First-principles data

pristine copper (100) substrate, surface Cu atom (bonded to 8 Cu, and to N of the adsorbate; 0.1 Å above the adsorbate-free surface's top heavy atom) beside intact adsorbed NH3, coverage 0.99 per nm² / PBEsol ΔSCF on r2SCAN+rVV10 geometries / Cu 2p3/2 core-level binding energy relative to E_F (calibrated against one experimental peak): 932.43 eV / E_B(Cu 2p3/2) − E_B(substrate Cu 2p3/2): -0.38 eV